DFT results

| compound | space group | system | functional | remark | net spin moment of the cell [μB] | largest spin moment on one atom [μB] |
|---|---|---|---|---|---|---|
| CsYSnCl6 | P312 | Se substituting for Cl, 16.7% Se | optB86b-vdW | - | 0.955 | 0.279 |
| NbTiLaO6 | C2 | nitrogen-on-oxygen substitution (site 2 of 6), 1 in 24 | SOGGA | - | 1 | 0.459 |
| K4AuCuAs2 | C2/m | Hg substituting for Au, 1 in 4 | LDA | doubtful | 0.490 | 0.049 |
| ZrHf2S4Se2 | P3m1 | iodine-on-selenium substitution (next to 3 Hf), 1 in 8 | HSE06+D3(BJ) | doubtful | 0.499 | 0.046 |